DFT results

Within PBE+D3(BJ), neutral Vac_Se in HfSSe (P3m1) (27-atom host supercell, chemical potentials taken from the elemental phases) is found to have a formation energy of 3.44 eV.
Neutral As_In in Mo6InAs (Pm-3) (32-atom host supercell, chemical potentials taken from the elemental phases) was studied in DFT-PBEsol, where its formation energy equals -0.71 eV.
Within DFT (LDA), neutral H_i in rock-salt cadmium monoxide (32-atom simulation cell, Cd-rich chemical potentials) (remark: doubtful: it includes the strain energy of another functional's geometry) is found to have a formation energy of -0.40 eV.
Within MACE-MPA-0 (machine-learned potential), a neutral Mo vacancy (site 2 of 2) in WMoN2 (P3m1) (32-atom cell, from the pure elements) (remark: doubtful) is found to have a formation energy of 0.12 eV.